Calculated properties

Crystal; Space group; System; Theory; Bulk modulus [GPa]
CsAsCl6; F-43m; -; PBEsol; 5
tetragonal FeCoPt4Ni4; No. 99; -; PET-OMat-S (machine-learned potential); 194
monoclinic Pd8InSn2; No. 12; -; r²SCAN; 143
monoclinic In4AsSb3; No. 7; -; MACE-MPA-0 (machine-learned potential); 42
tetragonal CdTiN2; No. 122; using the ZnTiN2 cell parameters; PBEsol; 278
BaCo3Ni2; P6/mmm; -; PET-OMat-S (machine-learned potential); 82
hexagonal Hf3CdC2; No. 194; -; PET-MAD-S 1.6 (machine-learned potential); 141
cubic BeCu3Te4; No. 215; -; HSE03+SOC; 56